tetragonal CaAg2Si2 (112) in I4/mmm by r2SCAN meta-GGA → work function 4.2 eV
triclinic K2SnSe3 in P-1 by HSE06 hybrid DFT → calculated least direct gap 2.60 eV
tetragonal thallium gallium telluride in I4/mcm, bands: hse06, direction: fastest, kelvin: 300, field: 20, length: 50, screening: 0.0275 by ensemble Monte Carlo (on r²SCAN's valleys corrected by HSE06, with an input set by hand) (remark: with an input chosen by hand, with couplings borrowed from higher states) → maximum drift velocity of electrons 0.32 10⁷ cm/s, field at which electrons reach 90% of their maximum velocity 39 kV/cm, fall of the electrons' velocity between the field of its maximum and twice that field 11 %, drift velocity of electrons at 20 kV/cm 0.174 10⁷ cm/s, mean energy of electrons at 20 kV/cm 0.051 eV, mean velocity of electrons over their first 50 nm at 20 kV/cm 0.16 10⁷ cm/s
tetragonal MgZrAl2 in P4/mmm by Meep, on r²SCAN → contrast of the mask's dense lines 91.5 %, mask's difference in best focus between two pitches 12.5 nm
monoclinic ordered Mg0.4Zn0.6Te in C2 by r2SCAN meta-GGA → density 4.79 g/cm³, energy above competing phases 14 meV/atom, cohesive energy 2.67 eV/atom
La3GdO in Pm-3m, temperature: 300, mass of: O, mass: 64.0 by Boltzmann equation in r²SCAN, with O's mass set to 64 → mean width of the phonons, as a share of their frequency, at 300 K by the Boltzmann equation in r2SCAN, with one element's mass changed 1.40 %, share of the lattice thermal conductivity that is tunnelling between modes at 300 K by the Boltzmann equation in r2SCAN, with one element's mass changed 2.00 %, share of the heat-carrying phonons' scattering that is by four-phonon collisions at 300 K by the Boltzmann equation in r2SCAN, with one element's mass changed 10.0 %, free path beyond which half of the heat is carried at 300 K by the Boltzmann equation in r2SCAN, with one element's mass changed 21.0 nm
cubic ordered Ga0.25Al0.75As in P-43m by HSEsol (remark: without LO-TO splitting) → highest zone-center phonon frequency 387 cm⁻¹
rhombohedral ordered Hg0.8Zn0.2Te (11-20) in R3m by r²SCAN+rVV10 → surface energy 0.3 J/m²
orthorhombic Li2CuCoO4 in Imma by r2SCAN meta-GGA → largest atomic moment 0.96 μB, magnetisation 0.00 T, lead of parallel spins over the best other order -21 meV per magnetic atom
tetragonal Ti5N4 (310) in I4/m by r2SCAN meta-GGA → surface energy 1.7 J/m²
orthorhombic ordered Sc0.5Al0.5N in Pmc2_1 by HSE06 hybrid DFT → net magnetic moment 0.0 μB per atom
Zn3V2O8 in Cmce, element: O, hole: whole by r²SCAN, with a whole hole → first inflection of the O K edge with a whole hole 530.5 eV, first peak of the O K edge with a whole hole 531.0 eV, cross-section at the first peak of the O K edge with a whole hole 0.815 Mb, tallest peak of the O K edge with a whole hole 532.2 eV
monoclinic YSc2Te4 in C2/m by r²SCAN+rVV10 → shear modulus 26 GPa, Young's modulus 67 GPa
orthorhombic Ca2Cd5 (101) in Ibam by r2SCAN meta-GGA → surface energy 0.6 J/m²
rhombohedral SrBi2Te4 in R-3m by r²SCAN+rVV10 → net magnetic moment 0.0 μB per atom
rhombohedral TaNi4Al3 in R-3m by G0W0 from r²SCAN → lifetime of electrons at 2 eV by G0W0 5.9 fs, inelastic mean free path of electrons at 2 eV by G0W0 2.4 nm, inelastic mean free path of electrons at 5 eV by G0W0 1.4 nm, lifetime of holes at 2 eV by G0W0 5.4 fs, inelastic mean free path of holes at 2 eV by G0W0 0.6 nm
YBO3 in R-3c by HSE06 hybrid DFT → calculated least direct gap 7.06 eV, density 4.14 g/cm³, energy above competing phases 35 meV/atom
tetragonal Sr2FeAlO6 in P4/mmm by r²SCAN+U → bulk modulus 162 GPa
In3TaO7 in P-1 by HSE06 hybrid DFT → formation energy -2.0 eV per atom
zinc-blende magnesium selenide by r²SCANh, of the electrons alone, at long wavelengths → birefringence 0.000, refractive index 2.037 [experiment: MgSe (phase not stated): refractive index 2.44 (at 589 nm)]
orthorhombic CdSnSbP in I2_12_12_1 by r²SCAN+rVV10 → net magnetic moment 0.0 μB per atom
Hf2NbTc3 in P4/mmm by Eliashberg theory (on r²SCAN's linear response, with PBEsol's spin-orbit correction) → Sommerfeld coefficient γ in r2SCAN, with any correction for spin-orbit coupling 15.10 mJ/(mol K²), superconducting temperature by anisotropic Eliashberg theory in r2SCAN, with any correction for spin-orbit coupling 0.1 K, electron-phonon coupling λ 0.34, superconducting temperature by isotropic Eliashberg theory 0.0 K, product of λ and the phonons' mean square energy in r2SCAN, with any correction for spin-orbit coupling 154 meV², logarithmic mean energy of the phonons that couple in r2SCAN, with any correction for spin-orbit coupling 19.5 meV
Hf4SiN2 in Cmcm by r2SCAN meta-GGA → ratio of the second-greatest to the greatest of the three principal plasma energies 0.76, share of sunlight that a flat surface absorbs 46 %, transmittance of daylight through a film 10 nm thick 27 %, plasmonic quality −ε1/ε2 at 532 nm 0.0185, reflectance at 532 nm 50 %, contrast of the reflectance between polarisations at 532 nm 4 points
FeO in Immm by PBEsol+DMFT at 600 K with no U on the anions → photon energy at which an insulator's absorption reaches 5 per μm by DMFT 3.3 eV, absorption coefficient at 633 nm by DMFT 0.2 per μm, reflectance at 633 nm by DMFT 13 %, gap of the paramagnet in DMFT's optics 1.0 eV, solar absorptance of a 200 nm film by DMFT 8.7 %